Calculated properties

We ran r²SCAN+rVV10 on the band of the bend of OH bonded to Zr (2 modes per cell) at the reacting site before the step Zr-O-H* + Hf(NMe2)4 → Zr-O-Hf(NMe2)3* + HNMe2 (earlier: ZrCl4 binds at O-H and loses Cl as HCl, then H2O replaces the grafted group's Cl with OH, releasing HCl (three times)) on hydroxylated α-cristobalite SiO2(101) (single silanols, 4.9 OH/nm²) (1.6 nm² per periodic cell) (remark: such values missed their lab check in r2SCAN+rVV10; less sure, as it couples to atoms that were held) and found that its intensity-weighted average harmonic wavenumber is 634 cm⁻¹ and its harmonic wavenumber after deuteration (H → D) is 473 cm⁻¹.